DFT results

compound	system	method	remark	result
the reaction SiH3Cl* → SiH3* + Cl* on Ni/Si-terminated NiSi(010) (axes b < a < c)	-	rev-vdW-DF2	-	Si–Cl distance in the transition state, breaking bond 2.54 Å; magnitude of the imaginary vibrational wavenumber at the saddle point, slab kept rigid 144 cm^-1; net Bader charge on the adsorbate in the activated complex -0.33 e; ZPE correction to the forward barrier -0.03 eV
reaction SiCl* + H* → HCl* + Si* on Si-terminated C49-TiSi2(021) (axes a < c < b)	-	rev-vdW-DF2	-	Si–Cl distance in the transition state, breaking bond 2.70 Å; TS Cl···H distance (bond formation) 1.56 Å; magnitude of the imaginary vibrational wavenumber at the saddle point, slab kept rigid 654 cm^-1; net Bader charge on the adsorbate in the activated complex -0.22 e; ZPE correction to the forward barrier -0.10 eV
reaction SiCl* + H* → HCl* + Si* on Si-terminated tetragonal MoSi2(112) precovered with 14.5 O per nm²	1.24 nm² of surface per periodic cell	rev-vdW-DF2	the layer has a lower arrangement that the search missed; the barrier may be too high, as the path starts above the reactants' lowest state; the surface itself rearranges; the layer rearranges into a higher form than its reference, and a lower one may exist; may include a further rebuilding of the surface	Si–Cl distance in the transition state, breaking bond 2.53 Å; TS Cl···H distance (bond formation) 1.55 Å; magnitude of the imaginary vibrational wavenumber at the saddle point, slab kept rigid 770 cm^-1; net Bader charge on the adsorbate in the activated complex 0.00 e; ZPE correction to the forward barrier -0.12 eV
reaction SiH2Cl2* → SiH2Cl* + Cl* on Si-terminated ZrSi2(021) (axes c < a < b)	-	rev-vdW-DF2	DFT didn't follow the whole path	Si–Cl distance in the transition state, breaking bond 2.07 Å; magnitude of the imaginary vibrational wavenumber at the saddle point, slab kept rigid 51 cm^-1; net Bader charge on the adsorbate in the activated complex -0.17 e; ZPE correction to the forward barrier -0.03 eV
SiCl2OC(CH3)(CHC(CH3)(O))* → SiClOC(CH3)(CHC(CH3)(O))* + Cl* on Co/Si-terminated CoSi(100)	-	rev-vdW-DF2	-	Si–Cl distance in the transition state, breaking bond 2.51 Å; magnitude of the imaginary vibrational wavenumber at the saddle point, slab kept rigid 39 cm^-1; net Bader charge on the adsorbate in the activated complex -1.00 e; ZPE correction to the forward barrier -0.01 eV
elementary step cyclo[CH(SiCl2)CHCHCHCH]* → cyclo[CH(SiCl)CHCHCHCH]* + Cl* over Si-terminated PtSi(011) (lattice parameters b < a < c)	-	rev-vdW-DF2	-	Si–Cl distance in the transition state, breaking bond 2.94 Å; magnitude of the imaginary vibrational wavenumber at the saddle point, slab kept rigid 88 cm^-1; net Bader charge on the adsorbate in the activated complex -1.22 e; ZPE correction to the forward barrier -0.04 eV
SiCl2CH3(a) → SiClCH3(a) + Cl(a) on the Ir(111) facet	-	rev-vdW-DF2	-	Si–Cl distance in the transition state, breaking bond 2.50 Å; magnitude of the imaginary vibrational wavenumber at the saddle point, slab kept rigid 69 cm^-1; net Bader charge on the adsorbate in the activated complex 0.49 e; ZPE correction to the forward barrier -0.01 eV
SiCl4_ad → SiCl3_ad + Cl_ad on δ-Ni2Si (100) (Ni-terminated, axes b < a < c)	-	rev-vdW-DF2	the saddle is mainly another motion than the bond's breaking	Si–Cl distance in the transition state, breaking bond 2.08 Å; magnitude of the imaginary vibrational wavenumber at the saddle point, slab kept rigid 87 cm^-1; net Bader charge on the adsorbate in the activated complex -0.12 e; ZPE correction to the forward barrier -0.02 eV
loss of one Cl atom from adsorbed SiClOCH3 to the surface, forming SiOCH3* and Cl*, on Si-terminated NbSi2(10-12)	-	rev-vdW-DF2	-	Si–Cl distance in the transition state, breaking bond 2.54 Å; magnitude of the imaginary vibrational wavenumber at the saddle point, slab kept rigid 87 cm^-1; net Bader charge on the adsorbate in the activated complex -0.44 e; ZPE correction to the forward barrier -0.03 eV
SiCl_ads → Cl_ads + Si_ads step on the Si-terminated NiSi2(111) surface	-	rev-vdW-DF2	the barrier may be too low, as DFT didn't follow the whole path	Si–Cl distance in the transition state, breaking bond 3.57 Å; magnitude of the imaginary vibrational wavenumber at the saddle point, slab kept rigid 59 cm^-1; net Bader charge on the adsorbate in the activated complex -0.45 e; ZPE correction to the forward barrier -0.02 eV
loss of one Cl atom from adsorbed SiClF to the surface, forming SiF* and Cl*, on Si-terminated CoSi2(111)	-	rev-vdW-DF2	-	Si–Cl distance in the transition state, breaking bond 2.80 Å; magnitude of the imaginary vibrational wavenumber at the saddle point, slab kept rigid 91 cm^-1; net Bader charge on the adsorbate in the activated complex -0.44 e; ZPE correction to the forward barrier -0.03 eV
loss of one Cl atom from adsorbed SiCl2N(CH3)2 to the surface, forming SiClN(CH3)2* and Cl*, on Si-terminated TaSi2(10-12)	-	rev-vdW-DF2	the barrier may be far too high, as the path may not begin at the reactant's lowest pose	Si–Cl distance in the transition state, breaking bond 2.69 Å; magnitude of the imaginary vibrational wavenumber at the saddle point, slab kept rigid 99 cm^-1; net Bader charge on the adsorbate in the activated complex -0.88 e; ZPE correction to the forward barrier -0.03 eV
scission of chemisorbed SiClF into adsorbed SiF and adsorbed Cl on CsCl-type RuSi(110) with Ru/Si termination	-	rev-vdW-DF2	-	Si–Cl distance in the transition state, breaking bond 2.62 Å; magnitude of the imaginary vibrational wavenumber at the saddle point, slab kept rigid 66 cm^-1; net Bader charge on the adsorbate in the activated complex -0.03 e; ZPE correction to the forward barrier -0.02 eV
scission of SiCl2N(CH3)2* into SiClN(CH3)2* and Cl* on Si-terminated MnP-type RhSi(011) (cell axes ordered b < a < c)	-	rev-vdW-DF2	-	Si–Cl distance in the transition state, breaking bond 2.55 Å; magnitude of the imaginary vibrational wavenumber at the saddle point, slab kept rigid 126 cm^-1; net Bader charge on the adsorbate in the activated complex -0.30 e; ZPE correction to the forward barrier -0.03 eV
loss of one Cl atom from adsorbed SiCl2CH3 to the surface, forming SiClCH3* and Cl*, on Si-terminated Mo3Si(110)	-	rev-vdW-DF2	-	Si–Cl distance in the transition state, breaking bond 2.45 Å; magnitude of the imaginary vibrational wavenumber at the saddle point, slab kept rigid 32 cm^-1; net Bader charge on the adsorbate in the activated complex -0.60 e; ZPE correction to the forward barrier -0.02 eV